First-principles data

Compound & Symmetry & Theory & Remark & net spin moment [μ_B/atom] \\
\hline
Co$_3$Mg$_7$O$_9$ & P4/mmm & DFT (r2SCAN) & the magnetic order is undecided & 0.37 \\
GeK$_4$O$_4$ & C2/c & DFT (PBE) & - & 0.00 \\
B$_2$Co$_2$O$_5$ & P-1 & r2SCAN+U & - & 0.00 \\
6H-AlCaSi & P6$_3$/mmc & DFT (r2SCAN) & - & 0.00 \\
CaMgTe$_2$ & P-42$_1$m & DFT (r2SCAN) & - & 0.00 \\
BeCO$_3$ & R3 & hybrid DFT (HSE06) & - & 0.00 \\
K$_2$Li$_4$S$_3$ & I4/mmm & DFT (r2SCAN) & - & 0.00 \\
FNi & I-4m2 & DFT (r2SCAN) & - & 0.59 \\
orthorhombic LaO$_3$Y & - & r2SCAN+rVV10 & - & 0.00 \\
AuCsNi$_2$Se$_4$ & Cmmm & r2SCAN+rVV10 & - & 0.00 \\
GaO$_4$V & C2/m & DFT (r2SCAN) & - & 0.00 \\
half-Heusler BiLuNi & - & hybrid DFT (HSE06) & - & 0.00 \\